{"compound": "Ga37As34(10-10) surface", "space_group": "#143", "method": "DFT (r2SCAN)", "remark": "on the second side of (10−10), nearest to As and Ga", "barrier to splitting gaseous H2 in r2SCAN [eV]": 0.17, "transition-state energy for splitting H2 in r2SCAN [eV]": 0.17}